* non-crystalline SiO2 with 4.1 surface OH groups per square nanometer, reaction O-H* + HfCpCl3 → O-Hf(C5H5)Cl2* + HCl (HfCpCl3 = trichloro(cyclopentadienyl)hafnium) at a full inhibitor layer of bis(dimethylamino)dimethylsilane (bound by SiMe2(NMe2)2 + H* → SiC4H12N* + C2H7N; 2.1 per nm²), 1.45 nm² cell, gas at 10 Pa: transition-state theory on HSE06-D3(BJ)//r2SCAN+rVV10 (remark: not checked against measurements; one patch of a glass that a learned potential made; the slab has a lower form; with estimated vibrations) log10 of the net rate per site in s⁻¹, ignoring competing reactions (150 °C) -6.4, log10 of the net rate per site in s⁻¹, ignoring competing reactions (250 °C) -5.7, log10 of the net rate per site in s⁻¹, ignoring competing reactions (350 °C) -5.2
* bare Ru(0001), reaction Hf(NMe2)4 → C8H23HfN4* + H* (by C-H scission; Hf(NMe2)4 = tetrakis(dimethylamido)hafnium) at a full inhibitor layer of 1,3-dimethylimidazol-2-ylidene (bound by IMe → C5H7N2* + ½ H2; 3.8 per nm²), 1.57 nm² cell, gas at 10 Pa: transition-state theory on r2SCAN+rVV10 (remark: not checked against measurements; a higher saddle may lie on the way; a product has no bond to the surface, and might desorb; with estimated vibrations) log10 of the net rate per site in s⁻¹, ignoring competing reactions (150 °C) -32.1, log10 of the net rate per site in s⁻¹, ignoring competing reactions (250 °C) -27.3, log10 of the net rate per site in s⁻¹, ignoring competing reactions (350 °C) -23.9
* non-crystalline Al2O3 with 7.2 surface OH groups per square nanometer, reaction O-H* + Hf(NMe2)4 → O-Hf(NMe2)3* + HNMe2 (Hf(NMe2)4 = tetrakis(dimethylamido)hafnium) at a full inhibitor layer of (dimethylamino)trimethylsilane (bound by SiMe3(NMe2) + H* → SiC3H9* + C2H7N; 2.7 per nm²), 1.11 nm² cell, gas at 10 Pa: transition-state theory on r2SCAN+rVV10 (remark: not checked against measurements; one patch of a glass that a learned potential made; the slab has a lower form; with estimated vibrations) log10 of the net rate per site in s⁻¹, ignoring competing reactions (150 °C) -20.0, log10 of the net rate per site in s⁻¹, ignoring competing reactions (250 °C) -17.2, log10 of the net rate per site in s⁻¹, ignoring competing reactions (350 °C) -15.3
* a-Si3N4 with 4.3 NH2/nm² and 4.3 NH/nm², reaction N-H* + Ru(C6H6)(chd) → N-Ru(C6H6)(chd·H)* (Ru(C6H6)(chd) = (benzene)(1,3-cyclohexadiene)ruthenium) at a full inhibitor layer of acetylacetone (enol) (bound by Hacac + NH2* → C5H7O2* + NH3; 3.4 per nm²), 1.16 nm² cell, gas at 10 Pa: transition-state theory on r2SCAN+rVV10 (remark: not checked against measurements; from a constrained structure, not a true saddle; its edge-sharing tetrahedra may be unusually reactive; one patch of a glass that a learned potential made; the final products' energy is unknown; the slab has a lower form; with estimated vibrations) log10 of the net rate per site in s⁻¹, ignoring competing reactions (150 °C) -66.0, log10 of the net rate per site in s⁻¹, ignoring competing reactions (250 °C) -53.5, log10 of the net rate per site in s⁻¹, ignoring competing reactions (350 °C) -45.1
* non-crystalline HfO2 with 6.7 surface OH groups per square nanometer, reaction [C4H9S]* + MoCl5 → Cl* + [C4H9S]MoCl4 at a full inhibitor layer of butanethiol (bound by BuSH + OH* → C4H9S* + H2O; 3.3 per nm²), less one molecule per cell,, 1.19 nm² cell, gas at 10 Pa: transition-state theory on optB88-vdW//r2SCAN+rVV10 (remark: not checked against measurements; from a constrained structure, not a true saddle; in the adsorbed product the ligand only bridges to the surface; one patch of a glass that a learned potential made; the products lie above the transition state; with estimated vibrations) log10 of the net rate per site in s⁻¹, ignoring competing reactions (250 °C) 4.1, log10 of the net rate per site in s⁻¹, ignoring competing reactions (400 °C) 4.1, log10 of the net rate per site in s⁻¹, ignoring competing reactions (550 °C) 4.0
* bare W(110), reaction HfCp(OMe)3 → C8H13HfO3* + H* (by C-H scission; HfCp(OMe)3 = (cyclopentadienyl)trimethoxohafnium) at a full inhibitor layer of aniline (bound by aniline → C6H6N* + ½ H2; 2.0 per nm²), 1.48 nm² cell, gas at 10 Pa: transition-state theory on r2SCAN+rVV10 (remark: not checked against measurements; assumes that the H is carried off; with estimated vibrations) log10 of the net rate per site in s⁻¹, ignoring competing reactions (150 °C) 1.0, log10 of the net rate per site in s⁻¹, ignoring competing reactions (250 °C) -0.6, log10 of the net rate per site in s⁻¹, ignoring competing reactions (350 °C) -1.7